crystal & space group & case & functional & remark & energy of formation [eV per atom] & expt. \\
\hline
wurtzite mercury selenide & P6$_3$mc & - & RPA@r2SCAN & - & -0.2 & HgSe (α, F-43m): formation enthalpy = -58 kJ/mol (298 K, average of high-temperature measurements, third law vapour pressure) \\
Mo3Rh4Ni & Cmm2 & - & PBEsol & - & -0.1 & - \\
Sc$_2$Sn$_2$O$_7$ & Fd$\bar{3}$m & - & PBEsol & - & -2.5 & - \\
Ti$_2$MnRh$_2$PdGa$_2$ & P$\bar{4}$m2 & - & PBEsol & - & -0.7 & - \\
SnMgO$_2$ & P2$_1$/m & - & r2SCAN & - & -2.0 & - \\
Ca$_8$Pd$_5$AuZn$_2$ & Fmm2 & Fmm2 ordering, 33% unlike pairs & HSE06 & doubtful: it includes the strain energy of another functional's geometry & -0.7 & - \\
Ni$_5$SnP & P4/mmm & - & HSE06 & - & -0.4 & - \\
Ru$_4$Rh$_2$NiAl$_7$ & C2/m & - & HSE06 & - & -1.1 & - \\
C7H5As & Pc & - & r2SCAN+D3(BJ)-ATM & - & 0.2 & - \\
cesium hexafluoroaluminate & Fm$\bar{3}$m & - & SCAN+rVV10 & - & -3.5 & - \\
Cu$_2$CdSiO$_2$Te$_2$ & C2 & - & LAK & doubtful: it includes the strain energy of another functional's geometry & -0.9 & - \\
ordered Cd$_{0.5}$Mg$_{0.5}$S & I$\bar{4}$2d & - & r2SCAN & - & -1.2 & - \\
InAlPSb & P-4m2 & - & HSE06 & doubtful: it includes the strain energy of another functional's geometry & -0.3 & - \\
WZnAl2 & I4/mmm & - & vdW-DF-cx & - & -0.1 & - \\
HfNb3Si2C6 & P3m1 & - & HSE06 & doubtful: it includes the strain energy of another functional's geometry & 0.0 & - \\
ZrSiS$_4$ & I4$_1$/a & - & SevenNet-l3i5 (machine-learned potential) & - & -0.9 & - \\